Compound; System; Theory; Remark; Result
rutile TiO2 with 1 substitutional Be_Ti and 1 interstitial Be in 8 formula units; energetically preferred among sampled configurations, mechanically free, P1 structure; DD-PBE0 on r²SCAN+rVV10 geometries; "not checked against measurements; the rutile cell is partly reconstructed"; computed band gap E_g 3.6 eV
a free-standing (101) film of 6 cation layers cut from tetragonal (P42/nmc) HfO2; indexed on a 3.6 × 3.6 × 5.2 Å cell, bare, doped with 2 La for Hf and 1 O vacancy per 45 Å² cell, dopants in the second cation layer; r²SCAN on r²SCAN+rVV10 geometries; "not checked against measurements; the doped film is only metastable"; "energy to incorporate lanthanum from hexagonal La2O3 while expelling monoclinic HfO2 -0.341 eV per La; change in vacuum-level offset upon doping (face nearer the dopants minus far face) -1.38 eV"
β-Si3N4(0001) functionalized with NH2 at 6.0/nm² and NH at 6.0/nm²; band of the N-H stretch of weakly hydrogen-bonded NH2 bonded to Si (one mode per cell) at the reacting site after the step N-HfCl3* + NH3 → N-HfCl2(NH2)* + HCl (earlier: HfCl4 binds at N-H and loses Cl as HCl), simulation cell of 1.5 nm²; rev-vdW-DF2; "such values missed their lab check in r2SCAN+rVV10; the product may have lower forms"; band position (harmonic approximation) 3244 1/cm
H-terminated Si(100)-(2×1) (initially one H per dimer atom) with 0.8 H atoms per nm² replaced by F; recoil ejection of SiF from the surface, T = 0 K, supercell area 1.18 nm², one trajectory following a 8.685 eV outward normal recoil of the whole SiF species, with its Si atom 1.51 Å deeper than the topmost atom and 3 Si–Si bonds to the surface; r²SCAN molecular dynamics; -; "strongest force attracting the SiF species back towards the surface 4.69 eV/Å; vertical displacement of SiF at maximum force 1.19 Å; ejection angle from the surface normal as the SiF clears the surface 48 deg; in-plane COM kinetic energy of the outgoing SiF as it escapes the surface 0.57 eV; kinetic energy of SiF in its center-of-mass frame as it clears the surface 0.05 eV; slab kinetic energy as SiF clears the surface 0.72 eV"